formula & symmetry & case & method & remark & result \\
\hline
La4SnSe3 & I4/mmm & - & HSE06 & - & DOS near E$_{F}$ (about ±0.2 eV) 0.330 states/eV per atom \\
monoclinic Cu$_{2}$SiSe$_{3}$ & Cc & under biaxial strain of +1.5% in the (100) plane & HSE06 & - & calculated minimum direct band gap 1.322 eV; 50th-percentile optical transition energy 4.769 eV \\
rhombohedral ordered Sc$_{2}$GeTe$_{0.25}$Se$_{0.75}$ & R$\bar{3}$m & constrained to the Sc$_{8}$Si$_{4}$TeSe$_{3}$ lattice & PBEsol & doubtful: differences from other cells or methods may come from unequal k-meshes, smearings or other settings & bulk elastic modulus 84 GPa \\
cubic AuLi$_{2}$Sb & F$\bar{4}$3m & +1.5% axial strain in the [110] direction & PBEsol & - & DOS near E$_{F}$ (about ±0.2 eV) 0.086 states/eV per atom; E$_{strained}$ − E$_{unstrained}$ 0.539 meV/atom; axial stress under uniaxial loading (tensile positive) 0.780 GPa \\
trigonal SnHf$_{2}$S$_{2}$Se$_{4}$ & P3m1 & at 1 GPa & HSE06+D3 & - & volume 24 Å³/atom \\
AlB3P3As & Cm & - & PBEsol & - & formation energy from the elements -0.1 eV per atom \\
rhombohedral BiNbCa$_{2}$O$_{6}$ & R3 & - & MACE-MPA-0 (machine-learned potential) & - & bulk elastic modulus 91 GPa \\
monoclinic Y$_{4}$SbTe$_{3}$S & Cm & constrained to the Sc$_{4}$SbTe$_{3}$S lattice & r2SCAN & - & DOS near E$_{F}$ (about ±0.2 eV) 0.218 states/eV per atom \\
monoclinic ordered In$_{0.25}$Ga$_{0.75}$Te$_{0.5}$Se$_{0.5}$ & Cm & - & PET-OMat-S+D3(BJ) (machine-learned potential) & - & G$_{VRH}$ 14.30 GPa; VRH Young's modulus 36.44 GPa; Poisson's ratio (Voigt–Reuss–Hill average) 0.274 \\
UPt2P2 & P4/nmm, #129 & - & PBEsol & - & max. atomic spin moment m$_{s}$ 2.159 μB \\
cubic AlNiMoTa & F$\bar{4}$3m & +0.75% axial strain in the [001] direction & TPSS & - & DOS near E$_{F}$ (about ±0.2 eV) 0.469 states/eV per atom; ⟨v$_{F}$⟩ 2.260 10⁵ m/s; E$_{strained}$ − E$_{unstrained}$ 0.450 meV/atom; axial stress under uniaxial loading (tensile positive) 1.389 GPa \\
HfPdSb & P-62m & +1% biaxial strain in the (0001) plane & rMS-RPBEl & - & DOS near E$_{F}$ (about ±0.2 eV) 0.726 states/eV per atom; E$_{strained}$ − E$_{unstrained}$ 1.604 meV/atom; mean biaxial stress (tension positive) 1.410 GPa \\